Calculated properties

crystal; space group; system; method; Seebeck coefficient at 600 K (doping 1e+18 per cm³) [μV/K]; Seebeck coefficient at 600 K (doping 1e+19 per cm³) [μV/K]; Seebeck coefficient at 600 K (doping 1e+20 per cm³) [μV/K]; Seebeck coefficient at 600 K (doping 1e+21 per cm³) [μV/K]
Cu2 Mg1 S4 Si1; I-42m; holes; HSE06 + spin-orbit coupling; 714; 516; 325; 169